First-principles data

When RhTeS in P213 is calculated with HSE06, the theoretical band gap is 0.00 eV.

When BaSrVS₄ in P2₁/m, monoclinic is calculated with r2SCAN+rVV10 shifted to the HSE06 gap, the theoretical onset above band gap is 0.01 eV, the onset of direct absorption at 10 per μm is 1.46 eV, the direct absorption at 589 nm is 1.1 per μm and the efficiency of an ideal solar cell 0.5 μm thick by direct absorption is 30.5 %.